| formula | symmetry | method | result |
|---|---|---|---|
| Ga3 Li3 Rh2 | R3m | r²SCAN | number of electrons in occupied 4d states per Rh atom 8.5; Rh 4d-band center vs. E<sub>F</sub> (occupied states) -2.50 eV; number of electrons in occupied 4s states per Ga atom 1.2; Ga 4s-band center vs. E<sub>F</sub> (occupied states) -6.89 eV; number of electrons in occupied 4p states per Ga atom 2.3; Ga 4p-band center vs. E<sub>F</sub> (occupied states) -3.15 eV |
| Am1 Gd1 O8 V2 | I-4m2 | r²SCAN | number of electrons in occupied 5f states per Am atom 6.1; occupied Am 5f band centre relative to the VBM -0.59 eV; number of electrons in occupied 3d states per V atom 2.9; occupied V 3d band centre relative to the VBM -5.05 eV; number of electrons in occupied 2p states per O atom 4.8; occupied O 2p band centre relative to the VBM -4.04 eV |
| Al4 Cu1 Pd1 Y2 | Amm2 | r²SCAN | number of electrons in occupied 4d states per Y atom 2.2; Y 4d-band center vs. E<sub>F</sub> (occupied states) -2.34 eV; number of electrons in occupied 4d states per Pd atom 9.2; Pd 4d-band center vs. E<sub>F</sub> (occupied states) -4.15 eV; number of electrons in occupied 3d states per Cu atom 9.7; Cu 3d-band center vs. E<sub>F</sub> (occupied states) -3.81 eV |
| C7H16AgN3O4 | P-1 | r²SCAN+rVV10 | number of electrons in occupied 4d states per Ag atom 9.8; occupied Ag 4d band centre relative to the VBM -2.02 eV; number of electrons in occupied 2p states per C atom 2.9; occupied C 2p band centre relative to the VBM -4.87 eV; number of electrons in occupied 2p states per O atom 4.5; occupied O 2p band centre relative to the VBM -3.17 eV |
| Sc1 Ti2 Zn6 | P6/mmm | r²SCAN | number of electrons in occupied 3d states per Sc atom 2.3; Sc 3d-band center vs. E<sub>F</sub> (occupied states) -1.87 eV; number of electrons in occupied 3d states per Ti atom 3.2; Ti 3d-band center vs. E<sub>F</sub> (occupied states) -1.45 eV; number of electrons in occupied 3d states per Zn atom 9.9; Zn 3d-band center vs. E<sub>F</sub> (occupied states) -7.44 eV |
| C1 Ga1 Ti2 V1 | P4/mmm | r²SCAN | number of electrons in occupied 3d states per Ti atom 2.9; Ti 3d-band center vs. E<sub>F</sub> (occupied states) -2.33 eV; number of electrons in occupied 3d states per V atom 3.8; V 3d-band center vs. E<sub>F</sub> (occupied states) -2.05 eV; number of electrons in occupied 4s states per Ga atom 1.2; Ga 4s-band center vs. E<sub>F</sub> (occupied states) -7.16 eV |
| Pb1 Se1 | Cmcm | r²SCAN+rVV10 | number of electrons in occupied 6s states per Pb atom 1.9; occupied Pb 6s band centre relative to the VBM -7.28 eV; number of electrons in occupied 6p states per Pb atom 1.6; number of electrons in occupied 4p states per Se atom 4.6; occupied Se 4p band centre relative to the VBM -2.02 eV |
| KUVO6 | P21/c | r²SCAN | number of electrons in occupied 3d states per V atom 2.9; occupied V 3d band centre relative to the VBM -3.30 eV; number of electrons in occupied 2p states per O atom 4.6; occupied O 2p band centre relative to the VBM -2.23 eV |
| Au3SnBi | P21/c | r²SCAN | number of electrons in occupied 5d states per Au atom 9.7; Au 5d-band center vs. E<sub>F</sub> (occupied states) -4.67 eV; number of electrons in occupied 5s states per Sn atom 1.7; Sn 5s-band center vs. E<sub>F</sub> (occupied states) -7.02 eV; number of electrons in occupied 5p states per Sn atom 2.5; Sn 5p-band center vs. E<sub>F</sub> (occupied states) -3.51 eV |
| Al4 La1 Pt1 | Cmcm | r²SCAN | number of electrons in occupied 3p states per Al atom 2.1; Al 3p-band center vs. E<sub>F</sub> (occupied states) -3.39 eV |
| LaCu6Ga6 | Immm | r²SCAN | number of electrons in occupied 5d states per La atom 2.7; La 5d-band center vs. E<sub>F</sub> (occupied states) -2.78 eV; number of electrons in occupied 4f states per La atom 0.2; La 4f-band center vs. E<sub>F</sub> (occupied states) -2.21 eV; number of electrons in occupied 3d states per Cu atom 9.7; Cu 3d-band center vs. E<sub>F</sub> (occupied states) -3.44 eV |
| BaPdIn2Sn | I4mm | r²SCAN | number of electrons in occupied 5p states per Ba atom 6.0; Ba 5p-band center vs. E<sub>F</sub> (occupied states) -13.72 eV; number of electrons in occupied 4d states per Pd atom 9.4; Pd 4d-band center vs. E<sub>F</sub> (occupied states) -3.01 eV; number of electrons in occupied 5s states per In atom 1.3; In 5s-band center vs. E<sub>F</sub> (occupied states) -5.28 eV |